{"formula": "AlHf3CN", "sg": "P-3m1", "xc": "r2SCAN meta-GGA", "electronic density of states N(E_F) with SO coupling [per eV per atom]": 0.34, "cohesive energy with SOC [eV/atom]": 6.82}
{"formula": "Cs2TlNpBr6", "sg": "Pmmn", "xc": "r²SCAN+U", "distance to the convex hull [meV per atom]": 33, "calculated density [g/cm³]": 4.35}